Simulation summary

formula  symmetry  system  theory  remark  result
half-Heusler ScNiBi  -  -  CHGNet 0.3.0 (machine-learned potential)  -  volume per atom 20.5 Å3/atom
CdZnSSe  No. 160  +0.5% (0001) biaxial strain  DFT-PBEsol  -  lowest ω_opt(Γ) (< 0 if imaginary) 45.77 1/cm
intermetallic Hf4Zr3Sn  No. 25  -  MACE-MPA-0 (machine-learned potential)  without LO-TO splitting  top zone-centre optical mode 127 1/cm
NbCoAl2  P4/mmm  no spin  DFT (r2SCAN)  -  calculated VBM–CBM gap 0.00 eV
PdPt3Ge2Si2  No. 6  +1.2% (001) biaxial strain  MACE-MPA-0 (machine-learned potential)  -  strain energy E_s 2.676 meV atom⁻¹; mean in-plane normal stress in the tension-positive convention 2.199 GPa
ScTaSb2Cl2  P2/m  -  DFT (LDA)  -  mean density of states in a window of roughly ±0.2 eV centred on E_F 0.513 states/eV per atom
Ti4Si3Ge  No. 69  under uniaxial strain of +2.4% in the [001] direction  MACE-MPA-0 (machine-learned potential)  -  strain energy E_s 1.731 meV atom⁻¹; uniaxial stress (tension positive) 1.629 GPa
iron tantalum oxide FeTa2O6  No. 136  magnetic moments reversed on every other (001) plane  DFT-PBEsol  -  net magnetization 0.00 μB/atom